DFT results

antipolar orthorhombic (Pbca) HfO2 co-doped with 3.12 cat.% Ca and 6.25 cat.% Ta, fully relaxed, single Hf29Ta2CaO64 SQS by r2SCAN+rVV10 => mean Bader charge of Ta 3.04 e, mean Bader charge of Hf 2.73 e, mean Bader charge of Ca 1.58 e, mean Bader charge of O -1.36 e